Computed values

Crystal, Method, Nearest Co neighbor distance in the transition-state geometry of the most favorable hop [Å], Height above the topmost atom of the clean surface at the saddle point of the lowest-barrier hop [Å], "q_Bader(TS), lowest-barrier hop [e]", "abs(μ_spin) on the adatom (Hirshfeld, easiest-hop saddle) [μB]"
a single Na adatom on Co(0001), RPBE, 2.89, 2.57, 0.78, 0.05